- ordered TiS1.5Te0.5 [P3m1, trigonal], at 2 GPa: TM density of states N(E) averaged over approximately EF ± 0.2 eV 0.341 states/eV per atom
- gadolinium platinum silicide Gd2Pt5Si2 [P4/mmm, tetragonal]: r2SCAN density of states N(E) averaged over approximately EF ± 0.2 eV 0.369 states/eV per atom, electron spin polarization in an energy window around EF -4.25 %, G_Hill 52.59 GPa, Young's modulus E in the Hill approximation 142.4 GPa, elastic stiffness coefficient c11 214.1 GPa, elastic stiffness coefficient c12 108.4 GPa
- W2TiS2Se4 [P3m1, trigonal], -3.6% uniaxial strain along [11-20], other dimensions held: GFN1-xTB (tight binding) (remark: doubtful: it relaxed to a cell whose proportions differ from the given one's by over 8%) density of states N(E) averaged over approximately EF ± 0.2 eV 0.562 states/eV per atom, ΔE vs. the undeformed cell 13.17 meV per atom, uniaxial stress σ (positive in tension) -6.596 GPa
- Sc2CuAl3 [P3m1]: PBEsol density of states N(E) averaged over approximately EF ± 0.2 eV 0.605 states/eV per atom, G_Hill 58.43 GPa, Young's modulus E in the Hill approximation 142.8 GPa, elastic stiffness coefficient c11 194.5 GPa, elastic stiffness coefficient c12 54.32 GPa, elastic stiffness coefficient c13 58.70 GPa
- intermetallic RuCoCuAl [P4mm, tetragonal]: LDA density of states N(E) averaged over approximately EF ± 0.2 eV 1.240 states/eV per atom, mean magnitude of the group velocity on the Fermi surface 2.508 10⁵ m/s, electron spin polarization in an energy window around EF -35.53 %, largest on-site spin moment 1.009 Bohr magnetons
- chromium palladium telluride Cr2PdTe6 [P-31m, trigonal], -0.5% uniaxial strain along [11-20]: OFR2 density of states N(E) averaged over approximately EF ± 0.2 eV 0.408 states/eV per atom, electron spin polarization in an energy window around EF 29.60 %, largest on-site spin moment 2.870 Bohr magnetons
- RuCo2NiIrAl5 [Amm2, orthorhombic]: HSE06 (remark: doubtful: the cells may be in different spin or electronic states, so their differences needn't come from the stated change) density of states N(E) averaged over approximately EF ± 0.2 eV 0.176 states/eV per atom
- Pb2CaNBi [P4/mmm, tetragonal]: HSE06 density of states N(E) averaged over approximately EF ± 0.2 eV 0.180 states/eV per atom